Calculated properties

Within CAM-B3LYP, SrCdAsI (R-3m, no. 166) (-2% biaxial strain in the (0001) plane) (remark: doubtful: the k-mesh, or the interpolation on it, may be too coarse) is found to have a calculated smallest direct gap of 4.780 eV. Within DFT-PBEsol, ordered Mg0.75Zn0.25O (Pm-3m, no. 221) (+2% biaxial strain in the (001) plane) is found to have a calculated smallest direct gap of 3.112 eV. In3Al4P4As3 (R3m, no. 160) was studied in DFT-HSE06, where its calculated smallest direct gap equals 1.701 eV. AlB2P3 (P3m1, no. 156) was studied in HSEsol, where its calculated smallest direct gap equals 2.211 eV. SnGeO4 (Pmn21) was studied in DD-RSH-CAM, where its calculated smallest direct gap equals 4.517 eV. Within DD-r²SCANH+SOC, Hf2Sn3S10 (P-3m1, no. 164) (+3.6% shear strain between [11-20] and [0001]) is found to have a calculated smallest direct gap of 2.771 eV. Within DFT-HSE06, NaSc2BiO6 (R3, no. 146) (at 8 GPa) is found to have a calculated smallest direct gap of 3.748 eV. Within DFT-HSE06, ordered In0.5Al0.25Ga0.25P0.75As0.25 (Cm, no. 8) (-1% biaxial strain in the (010) plane) is found to have a calculated smallest direct gap of 1.850 eV. wurtzite zinc(II) sulfide (P63mc, no. 186) was studied in EV93, where its calculated smallest direct gap equals 2.932 eV. Measurements on it find a band gap of 3.91 eV (2H, 2 K, gap at Gamma). Within HSE06+D3(BJ), C2H2O4 (P21/c) (at 2 GPa) is found to have a calculated smallest direct gap of 5.221 eV. Within DFT-r2SCAN, CaOF (C2/m) is found to have a calculated smallest direct gap of 4.486 eV. Within optPBE-vdW, LiThNS (R-3m, no. 166) is found to have a calculated smallest direct gap of 2.069 eV.